Simulation summary

| Compound | Space group | Method | Electrons per atom (filled shells, La 5d) | Band centre from the Fermi level (filled shells, La 5d) [eV] | Electrons per atom (filled shells, La 4f) | Band centre from the Fermi level (filled shells, La 4f) [eV] | Electrons per atom (filled shells, Sn 5s) | Band centre from the Fermi level (filled shells, Sn 5s) [eV] |
|---|---|---|---|---|---|---|---|---|
| LaMgSn | Pnma | r2SCAN | 2.4 | -1.82 | 0.1 | -1.49 | 1.5 | -7.65 |